| formula | space group | system | method | remark | E$_{f}$ [eV] |
|---|---|---|---|---|---|
| Ca5Al4 | C2/m | neutral Ca vacancy (7-fold site), 36-atom cell, Al-rich | LDA | doubtful: it includes the strain energy of another functional's geometry | 2.17 |